Relaxed structures from a DFT study of interstitial C at the threading screw (c-type) dislocation in AlN (P63mc)

They can include metastable forms and reference structures, such as a clean host or a free molecule. Learned potentials proposed many of the starting structures, and made any amorphous part.

The defect in the dipole's cell (Al336CN336, charge -2), relaxed in r2SCAN:
673
Lattice="17.0646 -18.8737 2.4891 20.2065 18.8737 -2.4891 0 0 9.9566" pbc="T T T"
N 17.379 11.682 -1.351
N 26.649 11.67 -1.415
N 15.845 14.356 -1.368
N 20.463 11.693 -1.218
N 23.557 11.691 -1.239
N 18.924 14.407 -1.14
N 22.019 14.401 -1.071
Al 14.229 9.913 -1.031
Al 26.674 9.863 -0.866
Al 15.794 12.573 -0.859
Al 15.794 7.235 -0.82
Al 17.347 9.898 -0.774
N 20.473 17.109 -0.841
Al 25.108 7.183 -0.724
Al 20.45 9.892 -0.655
Al 23.559 9.885 -0.685
Al 25.124 12.569 -0.678
Al 18.891 7.197 -0.637
Al 21.999 7.191 -0.603
Al 18.899 12.594 -0.648
Al 22.01 12.584 -0.586
Al 17.341 15.294 -0.579
Al 17.334 4.51 -0.54
Al 23.553 4.493 -0.476
Al 20.438 4.5 -0.439
Al 20.458 15.281 -0.425
Al 18.886 1.811 -0.204
Al 21.993 1.805 -0.181
N 31.346 1.764 -0.202
N 4.925 4.514 -0.12
Al 17.305 -0.881 0.116
Al 32.892 0.844 0.123
Al 1.821 0.884 0.056
Al 4.91 0.883 0.073
Al 35.994 0.879 0.069
N 7.984 4.625 0.092
Al 14.112 -0.926 0.213
Al 23.527 -0.877 0.166
Al 7.946 0.929 0.245
N 9.335 2.085 0.173
N 32.813 4.473 0.165
N 28.062 -1.916 0.26
Al 26.592 -0.876 0.361
C 30.08 1.186 0.429
N 9.598 7.221 0.403
Al 15.765 -3.586 0.507
Al 6.461 3.601 0.471
N 11.154 9.908 0.545
N 11.07 -4.515 0.605
N 29.799 -4.475 0.648
Al 25.092 -3.564 0.567
Al 29.805 -1.05 0.611
N 11.155 4.518 0.591
Al 11.058 1.5 0.676
N 29.667 4.437 0.678
Al 12.665 -3.54 0.831
Al 7.982 6.361 0.806
N 12.705 7.217 0.762
Al 26.626 -6.284 0.905
Al 31.269 3.421 0.854
Al 9.449 3.782 0.881
N 28.183 7.168 0.895
N 14.257 9.91 0.871
Al 28.149 -3.619 0.967
N 31.524 -1.873 1.001
N 12.862 1.97 1.045
N 26.636 9.865 1.034
N 15.813 12.605 1.034
N 7.985 -4.498 1.055
N 14.27 4.562 1.107
N 15.808 7.219 1.081
N 17.359 9.904 1.125
Al 11.132 -6.303 1.182
N 9.568 -1.748 1.221
N 26.564 4.501 1.17
Al 11.116 6.32 1.169
N 25.063 7.193 1.171
N 20.447 9.897 1.245
N 23.538 9.897 1.215
N 25.099 12.589 1.224
Al 9.573 -9.015 1.322
Al 29.746 -6.254 1.253
N 4.912 -4.483 1.338
Al 29.772 6.218 1.276
N 18.89 7.187 1.262
N 21.98 7.187 1.298
Al 12.671 9.018 1.316
N 18.911 12.611 1.251
N 22.004 12.602 1.313
N 17.368 15.324 1.311
N 17.328 4.479 1.36
N 23.507 4.48 1.425
Al 9.57 -3.631 1.512
N 6.442 -1.781 1.52
N 34.433 -1.734 1.544
N 20.418 4.478 1.462
Al 28.223 8.953 1.474
Al 14.223 11.712 1.453
N 20.465 15.305 1.472
Al 8.021 -6.316 1.553
Al 31.311 -3.588 1.553
N 3.367 -1.773 1.647
N 15.749 1.751 1.598
N 24.937 1.761 1.643
Al 12.695 3.69 1.565
Al 14.229 6.356 1.581
Al 15.782 9.021 1.617
N 18.848 1.771 1.696
N 21.927 1.771 1.72
N 27.798 1.774 1.651
Al 28.111 3.608 1.704
Al 26.639 6.294 1.667
Al 25.1 8.98 1.73
Al 26.657 11.637 1.667
Al 17.338 11.702 1.725
Al 15.771 14.41 1.669
Al 17.324 6.304 1.823
Al 18.888 8.996 1.799
Al 21.995 8.991 1.841
Al 23.555 11.682 1.839
Al 6.476 -3.617 1.91
Al 15.759 3.612 1.929
Al 20.433 6.296 1.93
Al 23.54 6.292 1.889
Al 20.445 11.692 1.858
Al 18.885 14.395 1.935
N 17.288 -0.931 2.012
N 20.405 -0.926 2.015
N 1.822 0.926 1.956
N 4.916 0.929 1.979
N 35.984 0.939 1.964
N 32.811 1.006 2.043
Al 25.072 3.588 2.016
Al 22.005 14.38 2.006
Al 3.365 -3.603 2.058
N 14.085 -0.978 2.133
N 23.506 -0.935 2.074
N 7.951 0.938 2.108
Al 18.866 3.604 2.098
Al 21.971 3.599 2.125
N 26.566 -0.961 2.239
Al 7.892 -0.89 2.218
Al 32.799 -0.897 2.151
Al 10.681 -0.73 2.199
Al 29.317 0.789 2.18
Al 14.12 0.948 2.202
Al 20.447 17.073 2.233
N 18.882 -14.372 2.307
N 18.862 -3.613 2.28
N 21.975 -3.615 2.308
Al 1.809 -0.908 2.343
Al 4.903 -0.913 2.321
Al 35.966 -0.9 2.313
N 15.755 -14.376 2.384
N 15.746 -3.622 2.402
Al 17.296 0.91 2.358
Al 20.397 0.909 2.404
Al 23.462 0.906 2.424
Al 26.389 0.861 2.404
N 10.967 0.988 2.429
N 6.481 3.624 2.377
N 17.319 -11.689 2.499
N 20.432 -11.675 2.477
N 18.874 -8.99 2.521
N 17.315 -6.303 2.501
N 20.425 -6.295 2.455
N 25.085 -3.623 2.47
N 23.527 -11.635 2.604
N 15.764 -9.01 2.629
N 21.981 -8.972 2.559
N 23.541 -6.297 2.557
N 29.713 -0.997 2.639
N 14.196 -11.693 2.674
N 25.102 -8.979 2.743
N 14.206 -6.349 2.696
N 12.637 -3.69 2.737
Al 15.734 -1.772 2.743
Al 18.859 -1.783 2.69
Al 21.966 -1.785 2.722
Al 3.365 1.783 2.651
Al 34.408 1.776 2.706
N 9.555 3.699 2.74
N 31.293 3.701 2.74
N 8.028 6.334 2.706
Al 17.324 -15.295 2.838
Al 20.429 -15.293 2.835
N 26.652 -6.303 2.804
N 28.191 -3.651 2.844
Al 6.442 1.787 2.764
N 12.639 -9.009 2.883
Al 20.425 -4.477 2.936
Al 25.063 -1.792 2.871
Al 14.207 -15.309 2.984
Al 18.88 -12.597 3.017
N 11.067 -11.707 2.987
Al 17.324 -4.484 2.981
Al 23.529 -4.478 3.034
Al 9.494 1.853 3.039
Al 4.914 4.49 2.955
Al 15.773 -12.607 3.11
Al 21.976 -12.58 3.073
Al 17.334 -9.905 3.139
Al 20.43 -9.884 3.108
Al 18.881 -7.186 3.079
Al 21.977 -7.171 3.113
N 11.085 -6.316 3.083
N 11.157 6.287 3.071
Al 23.52 -9.856 3.227
N 9.534 -9.007 3.22
Al 15.789 -7.217 3.197
N 29.78 -6.267 3.156
Al 14.241 -4.55 3.184
Al 28.2 -1.795 3.188
Al 7.98 4.531 3.223
Al 32.888 4.516 3.206
N 29.736 6.291 3.178
N 12.707 8.984 3.217
Al 14.226 -9.913 3.317
Al 25.079 -7.175 3.291
Al 26.618 -4.487 3.304
Al 12.727 -1.968 3.326
Al 31.318 1.946 3.254
Al 12.659 -12.629 3.351
N 9.431 -3.734 3.381
N 31.317 -3.526 3.449
N 28.191 8.977 3.375
N 14.267 11.683 3.353
Al 26.636 -9.857 3.478
Al 12.678 -7.223 3.478
N 7.962 -6.341 3.453
N 12.664 3.527 3.464
N 28.052 3.797 3.545
N 14.243 6.28 3.476
Al 9.566 7.21 3.475
N 15.806 8.983 3.516
Al 11.119 -9.931 3.619
Al 28.191 -7.16 3.585
N 26.586 6.345 3.567
N 25.074 8.999 3.63
Al 11.125 9.911 3.626
N 17.377 11.676 3.62
N 26.64 11.661 3.568
N 15.867 14.362 3.552
Al 11.103 -4.53 3.67
Al 29.722 -4.464 3.739
Al 11.072 4.509 3.689
N 17.339 6.273 3.722
N 18.904 8.977 3.698
N 21.994 8.985 3.743
N 23.553 11.698 3.739
Al 9.569 -7.231 3.839
N 6.439 -3.582 3.82
N 10.968 -1.377 3.801
N 29.585 1.434 3.818
N 15.775 3.566 3.82
Al 29.752 4.491 3.759
N 20.433 6.276 3.83
N 23.521 6.282 3.791
N 20.463 11.69 3.759
N 18.929 14.395 3.836
N 25.052 3.576 3.926
Al 12.66 7.208 3.853
N 22.023 14.402 3.907
N 3.352 -3.575 3.958
N 32.816 -0.821 4.05
N 18.87 3.575 3.997
N 21.962 3.574 4.025
Al 28.216 7.177 3.96
Al 14.226 9.902 3.951
Al 31.081 -1.7 4.115
N 7.916 -0.872 4.066
N 14.112 0.866 4.117
Al 26.665 9.862 4.115
Al 15.8 12.58 4.102
N 20.487 17.104 4.133
Al 7.973 -4.607 4.17
Al 9.293 -2.065 4.202
N 1.811 -0.878 4.242
N 4.895 -0.878 4.22
N 35.974 -0.869 4.205
N 26.478 0.834 4.242
Al 27.903 2.032 4.227
Al 14.19 4.497 4.161
Al 15.771 7.203 4.159
Al 17.34 9.889 4.201
N 17.291 0.876 4.251
N 20.4 0.879 4.303
N 23.48 0.877 4.325
Al 12.449 1.772 4.278
Al 26.587 4.601 4.297
Al 18.879 7.193 4.339
Al 25.08 7.219 4.258
Al 20.444 9.89 4.322
Al 23.549 9.896 4.294
Al 18.9 12.585 4.328
Al 25.123 12.574 4.3
Al 4.907 -4.51 4.416
Al 17.303 4.5 4.436
Al 21.986 7.195 4.376
Al 22.009 12.587 4.392
Al 17.352 15.27 4.398
Al 20.421 4.5 4.538
Al 23.527 4.499 4.498
Al 20.463 15.278 4.549
N 15.799 -1.827 4.639
N 18.883 -1.812 4.589
N 21.992 -1.812 4.622
Al 34.351 -1.781 4.581
N 3.404 1.813 4.551
Al 15.695 1.806 4.616
N 34.504 1.844 4.593
N 17.33 -15.255 4.737
N 20.44 -15.259 4.736
Al 3.355 -1.81 4.731
Al 6.441 -1.814 4.656
N 6.534 1.812 4.665
N 20.437 -4.497 4.837
N 25.128 -1.816 4.77
Al 18.845 1.81 4.768
Al 21.953 1.81 4.811
Al 25.04 1.806 4.795
N 14.214 -15.241 4.877
N 18.887 -12.574 4.918
N 17.329 -4.509 4.88
N 23.559 -4.497 4.937
N 9.713 1.861 4.897
N 4.952 4.504 4.858
N 15.772 -12.571 5.01
N 21.994 -12.565 4.974
N 17.335 -9.896 5.039
N 20.441 -9.879 5.009
N 18.885 -7.194 4.98
N 21.996 -7.182 5.014
Al 1.839 0.885 5.033
Al 36.02 0.889 5.038
Al 17.327 -17.089 5.134
N 23.547 -9.866 5.127
N 15.79 -7.232 5.096
N 14.266 -4.623 5.08
N 28.332 -1.82 5.1
Al 17.341 -0.883 5.084
Al 20.437 -0.883 5.093
Al 4.949 0.88 5.063
N 31.623 2.12 5.072
N 8.065 4.523 5.114
N 32.93 4.632 5.104
N 12.658 -12.542 5.241
N 14.215 -9.884 5.215
N 25.111 -7.19 5.191
N 26.679 -4.507 5.199
N 12.912 -2.084 5.16
Al 14.301 -0.929 5.239
Al 23.552 -0.882 5.152
Al 8.141 0.923 5.173
Al 32.979 0.946 5.158
Al 26.729 -0.884 5.304
Al 18.882 -14.394 5.385
N 26.669 -9.877 5.378
N 12.652 -7.217 5.38
Al 18.887 -3.579 5.36
Al 21.992 -3.574 5.388
N 9.612 7.208 5.373
Al 15.777 -14.398 5.464
N 11.093 -9.9 5.519
N 28.233 -7.189 5.486
Al 20.436 -6.273 5.534
Al 15.79 -3.601 5.468
Al 6.486 3.584 5.466
N 11.157 9.9 5.525
Al 17.336 -11.7 5.577
Al 20.431 -11.684 5.555
Al 18.886 -8.986 5.598
Al 21.981 -8.968 5.64
Al 17.34 -6.291 5.575
Al 23.541 -6.267 5.638
N 11.092 -4.516 5.569
N 29.809 -4.502 5.636
Al 25.104 -3.567 5.559
Al 29.873 1.503 5.593
N 11.178 4.511 5.583
Al 14.233 -11.689 5.745
Al 23.518 -11.66 5.691
Al 15.796 -9.012 5.708
N 9.541 -7.214 5.74
Al 11.185 -1.506 5.655
N 29.751 4.504 5.653
N 12.703 7.203 5.749
Al 25.085 -8.969 5.821
Al 14.268 -6.36 5.788
Al 9.584 3.534 5.803
Al 8.023 6.305 5.777
N 14.26 9.893 5.85
Al 26.644 -6.269 5.88
Al 12.799 -3.782 5.867
Al 28.208 -3.527 5.9
Al 31.463 3.755 5.878
N 28.187 7.195 5.864
Al 12.678 -9.013 5.959
N 9.38 -1.971 6.016
N 14.26 4.493 6.043
N 26.646 9.891 6.016
N 15.859 12.537 6.004
Al 11.124 -11.704 6.067
Al 11.131 -6.319 6.146
N 7.973 -4.562 6.075
N 31.4 -1.812 6.074
N 28.037 1.941 6.076
N 15.804 7.195 6.054
N 17.37 9.875 6.1
N 12.676 1.742 6.214
N 26.59 4.553 6.191
Al 11.114 6.298 6.16
N 18.895 7.179 6.24
N 25.071 7.21 6.158
N 20.454 9.891 6.224
N 23.543 9.903 6.194
N 18.928 12.592 6.231
N 25.112 12.601 6.2
Al 9.575 -9.014 6.296
Al 29.743 -6.264 6.252
N 4.912 -4.476 6.316
N 17.332 4.48 6.339
Al 29.78 6.271 6.254
N 21.986 7.185 6.277
Al 12.674 9.007 6.295
N 22.015 12.602 6.292
N 17.41 15.286 6.308
N 20.431 4.475 6.44
N 23.525 4.476 6.399
Al 14.237 11.696 6.423
N 20.489 15.3 6.449
Al 9.549 -3.692 6.538
Al 31.343 -3.625 6.476
N 34.47 -1.781 6.481
N 15.805 1.779 6.521
Al 12.676 3.626 6.499
Al 14.225 6.311 6.535
Al 28.23 8.974 6.452
Al 8.015 -6.355 6.554
N 3.384 -1.769 6.632
N 6.491 -1.751 6.552
Al 28.172 3.634 6.63
Al 15.783 9.002 6.59
Al 26.68 11.673 6.646
N 18.879 1.774 6.669
N 21.981 1.773 6.708
N 25.104 1.763 6.682
Al 26.654 6.33 6.67
Al 25.108 8.997 6.713
Al 17.365 11.661 6.706
Al 15.859 14.293 6.688
Al 17.328 6.302 6.801
Al 18.897 8.983 6.778
Al 22.003 8.989 6.82
Al 20.461 11.683 6.837
Al 23.569 11.688 6.817
Al 6.483 -3.611 6.889
Al 30.076 -0.918 6.909
N 1.854 0.925 6.933
N 36.045 0.931 6.939
Al 15.768 3.615 6.907
Al 20.44 6.292 6.909
Al 23.55 6.293 6.866
Al 18.924 14.374 6.917
N 17.366 -17.054 7.031
Al 3.371 -3.601 7.04
N 17.336 -0.929 6.99
N 20.438 -0.922 6.993
N 23.557 -0.926 7.045
N 4.964 0.931 6.957
N 33.044 0.933 7.013
Al 25.105 3.608 7.005
Al 22.027 14.379 6.985
N 14.295 -0.942 7.104
Al 32.947 -0.897 7.111
N 8.166 0.976 7.093
Al 18.878 3.605 7.074
Al 21.991 3.601 7.11
Al 8.12 -0.949 7.163
N 26.751 -0.937 7.217
Al 11.576 0.71 7.191
N 30.129 0.79 7.167
Al 14.359 0.885 7.216
Al 20.485 17.068 7.214
N 18.899 -14.371 7.286
N 18.88 -3.611 7.26
N 21.992 -3.608 7.287
Al 1.826 -0.909 7.321
Al 4.941 -0.911 7.303
Al 35.989 -0.909 7.281
Al 17.344 0.913 7.332
Al 26.804 0.986 7.307
N 15.789 -14.359 7.363
N 20.436 -6.294 7.434
N 15.771 -3.623 7.374
N 11.272 -1.006 7.419
Al 20.438 0.912 7.381
Al 23.561 0.915 7.394
N 6.504 3.621 7.362
N 17.335 -11.681 7.478
N 20.446 -11.678 7.457
N 18.884 -8.989 7.499
N 21.993 -8.979 7.54
N 17.327 -6.303 7.477
N 23.55 -6.29 7.538
N 25.112 -3.602 7.455
N 23.553 -11.667 7.588
N 14.231 -11.643 7.647
N 15.778 -8.993 7.608
Al 3.395 1.784 7.626
N 25.106 -8.988 7.72
N 14.224 -6.332 7.689
N 12.695 -3.703 7.726
Al 18.891 -1.78 7.672
Al 22.003 -1.774 7.697
Al 6.517 1.771 7.699
Al 34.503 1.779 7.705
N 31.341 3.63 7.737
N 9.613 3.686 7.708
N 8.041 6.346 7.669
Al 17.342 -15.293 7.817
Al 20.447 -15.294 7.813
N 26.657 -6.319 7.775
N 28.209 -3.68 7.795
Al 15.808 -1.788 7.765
Al 25.14 -1.742 7.805
Al 14.239 -15.281 7.945
N 12.647 -8.989 7.861
Al 20.44 -4.475 7.915
Al 31.443 1.732 7.879
Al 4.926 4.484 7.937
Al 18.89 -12.596 7.996
N 11.09 -11.669 7.974
N 11.091 -6.288 8.048
Al 17.34 -4.487 7.956
Al 23.547 -4.463 8.013
Al 12.754 -1.859 8.031
Al 15.787 -12.592 8.085
Al 21.989 -12.589 8.055
Al 17.342 -9.899 8.119
Al 20.437 -9.886 8.087
Al 18.889 -7.185 8.058
Al 21.987 -7.172 8.091
N 11.161 6.312 8.061
Al 23.532 -9.875 8.205
N 9.54 -8.981 8.199
Al 15.802 -7.206 8.184
N 29.786 -6.281 8.151
Al 14.271 -4.531 8.212
Al 8.009 4.547 8.153
Al 32.897 4.475 8.232
N 29.733 6.24 8.157
N 12.71 9 8.195
Al 12.712 -12.538 8.345
Al 14.242 -9.882 8.298
Al 25.083 -7.183 8.267
Al 26.629 -4.509 8.261
Al 9.525 1.965 8.296
N 14.269 11.69 8.324
N 31.487 -3.753 8.358
N 9.582 -3.532 8.436
Al 28.166 -1.928 8.376
N 12.816 3.73 8.368
N 14.283 6.337 8.436
N 28.196 8.96 8.354
Al 26.639 -9.87 8.455
Al 12.683 -7.206 8.453
N 8.002 -6.28 8.45
N 28.155 3.49 8.536
Al 9.568 7.217 8.458
N 15.816 9.004 8.491
Al 11.124 -9.901 8.602
Al 28.195 -7.166 8.569
N 29.929 -1.484 8.604
Al 11.144 4.528 8.649
N 26.631 6.275 8.562
N 25.09 8.98 8.61
Al 11.124 9.915 8.603
Al 11.174 -4.511 8.668
Al 29.781 -4.452 8.702
Al 29.778 4.416 8.734
N 17.352 6.283 8.704
N 18.91 8.98 8.679
N 21.999 8.983 8.721
Al 9.586 -7.206 8.83
N 6.471 -3.566 8.781
N 11.281 1.368 8.784
N 15.806 3.579 8.817
N 20.444 6.276 8.809
N 23.533 6.274 8.765
Al 12.677 7.226 8.818
N 3.375 -3.574 8.939
N 25.069 3.569 8.895
N 33.001 -0.889 8.973
N 18.891 3.576 8.973
N 21.981 3.575 9.007
Al 28.231 7.156 8.954
Al 8.053 -4.498 9.129
Al 31.565 -2.046 9.131
N 8.131 -0.867 9.078
N 14.333 0.867 9.062
Al 9.792 -1.774 9.238
N 1.841 -0.879 9.22
N 4.953 -0.876 9.197
N 36.025 -0.877 9.182
N 17.351 0.877 9.231
N 26.7 0.876 9.235
Al 12.954 2.062 9.19
Al 26.678 4.47 9.239
Al 14.271 4.605 9.16
N 20.431 0.879 9.278
N 23.532 0.873 9.28
Al 4.939 -4.498 9.392
N 3.374 1.815 9.524
Al 6.547 -1.806 9.572
N 18.857 -1.809 9.572
N 21.974 -1.809 9.597
Al 34.456 -1.813 9.599
N 6.453 1.828 9.594
N 34.437 1.811 9.605
N 17.344 -15.256 9.718
N 20.454 -15.258 9.713
Al 3.394 -1.808 9.702
N 15.721 -1.812 9.666
N 25.08 -1.806 9.704
Al 15.804 1.812 9.658
Al 25.129 1.796 9.701
Al 28.306 1.753 9.697
N 14.232 -15.249 9.85
N 20.427 -4.495 9.815
N 18.889 -12.571 9.896
N 17.305 -4.501 9.859
N 23.548 -4.494 9.912
N 12.543 -1.864 9.89
N 15.773 -12.568 9.986
N 21.999 -12.569 9.955
N 17.327 -9.886 10.019
N 20.438 -9.878 9.988
N 18.875 -7.189 9.959
N 21.99 -7.181 9.991
Al 17.362 -17.09 10.114
N 23.544 -9.867 10.102
N 15.764 -7.204 10.082
N 14.188 -4.525 10.103
Al 20.422 -0.883 10.07
N 12.662 -12.57 10.245
N 14.208 -9.885 10.198
N 25.1 -7.198 10.167
N 26.649 -4.54 10.162
Al 18.873 -3.578 10.337
Al 15.784 -14.394 10.438
Al 18.891 -14.392 10.364
N 26.667 -9.872 10.356
N 12.636 -7.211 10.351
Al 21.983 -3.573 10.364
Al 20.433 -11.684 10.533
N 11.088 -9.91 10.501
N 28.226 -7.184 10.47
Al 20.43 -6.272 10.511
Al 17.334 -11.695 10.555
Al 18.882 -8.983 10.577
Al 21.978 -8.967 10.616
Al 17.328 -6.283 10.558
Al 23.535 -6.267 10.612
Al 14.234 -11.695 10.734
Al 23.524 -11.66 10.661
Al 15.784 -8.998 10.689
N 9.543 -7.21 10.728
Al 25.08 -8.972 10.799
Al 14.226 -6.308 10.761
Al 12.672 -9.009 10.939
Al 11.116 -11.723 11.047
N 17.341 -17.059 12.014
